Task: estimate the PET-OMAD-S (machine-learned potential) result for the (11-20) surface of Ti4InBiN2 [P-6m2] (8.0 Å film).
Answer: E_surf 1.51 J/m²

Q: What does r²SCAN give for the (10-10) face of scandium oxide (Sc3O) [R-3c] (6.4 Å film)?
A: The E_surf is 1.27 J/m².

Q: What does r2SCAN+D3(BJ) give for the (101) face of yttrium scandium germanide (Y2ScGe2) [P4/mbm] (9.1 Å film)?
A: The E_surf is 1.81 J/m².

Task: estimate the MEAM (force field) result for the (001) face of MnFe2Co2 intermetallic [Fmmm] (9.9 Å film).
Answer: E_surf 2.14 J/m²

Q: What does vdW-DF3-opt2 give for the (10-10) face of Y3IrAg2 intermetallic [P-3m1] (12.8 Å film) (remark: doubtful: it includes the strain energy of another functional's geometry)?
A: The E_surf is 1.25 J/m².

Task: estimate the r²SCAN result for the (10-10) face of CaAgBi intermetallic [P63mc] (8.3 Å film).
Answer: E_surf 0.81 J/m²

Task: estimate the PBEsol result for the (001) surface of Sc3MnC3 [Cmcm] (7.0 Å film).
Answer: E_surf 1.52 J/m²

Task: estimate the PET-OMAD-S (machine-learned potential) result for the (100) face of iridium palladium germanide (IrPdGe2) [Pmn21] (10.9 Å film).
Answer: E_surf 1.64 J/m²

Task: estimate the r2SCAN+D3(BJ) result for the (111) face of rubidium rhenium chloride (Rb2ReCl6) [Fm-3m] (11.5 Å film) (remark: not the ground state; doubtful: it includes the strain energy of another functional's geometry).
Answer: E_surf 0.16 J/m²

Task: estimate the PET-MAD-S 1.6 (machine-learned potential) result for the (11-20) surface of CaAlSiH [P3m1] (10.3 Å film).
Answer: E_surf 1.04 J/m²

Task: estimate the r²SCAN result for the (010) face of titanium cobalt arsenide (TiCoAs) [Pnma] (3.7 Å film).
Answer: E_surf 1.92 J/m²

Q: What does PET-OMat-S (machine-learned potential) give for CsScGeBr6(11-20) surface [P312] (3.5 Å film)?
A: The E_surf is 0.10 J/m².

Task: estimate the r²SCAN result for the (110) face of TiPdZnAl intermetallic [F-43m] (10.9 Å film).
Answer: E_surf 1.41 J/m²

Task: estimate the TM result for the (0001) surface of HfPd3 [R-3m] (18.3 Å film) (remark: doubtful: it includes the strain energy of another functional's geometry).
Answer: E_surf 1.99 J/m²

Q: What does SevenNet-0 (machine-learned potential) give for the (100) face of Sr2Au2Al intermetallic [Fdd2] (8.1 Å film)?
A: The E_surf is 0.47 J/m².

Task: estimate the mBEEF result for the (110) face of NbNiSn intermetallic [F-43m] (12.6 Å film) (remark: doubtful: it includes the strain energy of another functional's geometry).
Answer: E_surf 1.48 J/m²

Task: estimate the MACE-MPA-0 (machine-learned potential) result for heazlewoodite-type Ni3Se2(0001) surface (14.2 Å film).
Answer: E_surf 1.00 J/m²

Q: What does r²SCAN give for the (110) face of Zn3Al intermetallic [P4/mmm] (9.8 Å film)?
A: The E_surf is 1.10 J/m².

Task: estimate the PBEsol result for the (10-10) face of Hf3AuCu2Zn3 intermetallic [P-62m] (12.0 Å film).
Answer: E_surf 2.39 J/m²

Task: estimate the LDA result for Ga4AlAs4Sb(11-20) surface [R3m] (4.1 Å film) (remark: doubtful: it includes the strain energy of another functional's geometry).
Answer: E_surf 0.64 J/m²

Q: What does HSE12 give for the (001) surface of SnGeO4 [C2/m] (14.8 Å film) (remark: doubtful: it includes the strain energy of another functional's geometry)?
A: The E_surf is 0.58 J/m².

Task: estimate the optB88-vdW result for the (010) face of scandium niobium boride (ScNb2B4) [Immm] (8.4 Å film) (remark: doubtful: it includes the strain energy of another functional's geometry).
Answer: E_surf 3.78 J/m²

Q: What does PBEsol give for the (10-11) face of copper hafnium phosphide (Cu2HfP2) [P-3m1] (8.6 Å film)?
A: The E_surf is 1.85 J/m².

Task: estimate the r²SCAN result for the (001) surface of scheelite-type CsTcO4 [I41/a] (10.4 Å film).
Answer: E_surf 0.14 J/m²

Task: estimate the HSE06 result for the (100) face of Zr6PtPd intermetallic [I4/mmm] (9.3 Å film) (remark: doubtful: it includes the strain energy of another functional's geometry).
Answer: E_surf 1.63 J/m²

Task: estimate the r2SCAN+SOC result for Ba2Ca2SbBiS(100) surface [I4mm] (7.8 Å film).
Answer: E_surf 0.70 J/m²

Task: estimate the HSE06 result for the (110) face of NbCu2Zn3 intermetallic [P4/mmm] (6.0 Å film) (remark: doubtful: it includes the strain energy of another functional's geometry).
Answer: E_surf 1.66 J/m²

Q: What does r²SCAN give for the (010) face of scandium platinum aluminum silicide (Sc2Pt4AlSi) [Amm2] (5.3 Å film)?
A: The E_surf is 1.88 J/m².

Task: estimate the r2SCAN+SOC result for Cu2HgGeSe2Te2(110) surface [Fmm2] (14.9 Å film) (remark: doubtful: it includes the strain energy of another functional's geometry).
Answer: E_surf 0.45 J/m²

Q: What does mBEEF give for the (100) surface of CsNa2H3 [Immm] (8.2 Å film) (remark: doubtful: it includes the strain energy of another functional's geometry)?
A: The E_surf is 0.26 J/m².

Q: What does optB88-vdW give for the (100) face of lanthanum ruthenium germanide (LaRuGe3) [I4mm] (8.8 Å film) (remark: doubtful: it includes the strain energy of another functional's geometry)?
A: The E_surf is 1.16 J/m².

Task: estimate the PBEsol result for the (10-11) face of zirconium iron germanide (ZrFe6Ge6) [P6/mmm] (11.3 Å film) (remark: not the ground state).
Answer: E_surf 1.73 J/m²